compound & space group & system & functional & remark & result & expt. \\
\hline
ordered Sr0.8Ca0.2O & R-3m & - & r2SCAN & - & cell volume per atom 16.5 A^3/atom & - \\
Sr3Pr4O9 & C2/m & - & r2SCAN & - & lowest energy change on exchanging the positions of two dissimilar atoms 0.05 eV & - \\
tausonite (strontium titanate) & - & (1 1 0) face & r2SCAN & - & γ_surf 1.22 J m⁻² & - \\
MoGa31Sn8Sb16Te7I & Cm & - & r2SCAN+rVV10 & the magnetic order is undecided & magnetic moment per atom 0.00 Bohr magnetons per atom & - \\
MgRuRhIrGeSi & Pnma & - & r2SCAN & - & density 10.05 g/cm^3; decomposition energy (negative if stable) 79 meV per atom; cohesive energy of the solid 5.37 eV per atom; N(E_F) 0.40 per eV per atom & - \\
LiRh2O4 & P2/m & - & r2SCANh & - & calculated E_g^dir 0.29 eV; density 6.08 g/cm^3; decomposition energy (negative if stable) 85 meV per atom & - \\
Al4C3 & R-3c & - & r2SCAN & - & formation energy from the elements 0.06 eV per atom & Al4C3 (R-3m): formation enthalpy -209 kJ/mol (298 K) \\
zinc-blende gallium nitride & - & - & r2SCANh & - & calculated band gap E_g 2.93 eV & band gap 3.3 eV (zincblende, 0 K, direct) \\
Ti2TaCN2 & P63/mmc & - & r2SCAN & - & modulus of elasticity in shear 205 GPa; E-modulus 502 GPa & - \\
Mg3VS4 & P-3m1 & neutral v(V) & r2SCAN+rVV10 & - & net moment change per monovacancy (ΔM_vac) -4.45 μ_B & - \\
Mg3WO6 & P21/c & - & HSE06 & - & magnetic moment per atom 0.00 Bohr magnetons per atom & - \\
CePt3 & Pm-3m & - & PBEsol & - & cell volume per atom 17.4 A^3/atom & - \\